r2SCAN run on quartz (silicon(IV) oxide) [P3₂21], Pd_{Si} center, net spin 0 μB at charge -2 and 1 μB at charge -3 (remark: a lower electronic state was found; an unsure charge correction; one vibration describes it poorly; one charge would lose its carrier to a band; a lower state was found; such values missed their lab check) finished: Huang Rhys factor (charge -2, from the geometry of charge -3) = 100, effective phonon energy (charge -2, along the -2/-3 configuration coordinate) = 23 meV, effective phonon energy (charge -3, along the -2/-3 configuration coordinate) = 24 meV, emission width at 0 K (hole capture at charge -3) = 0.53 eV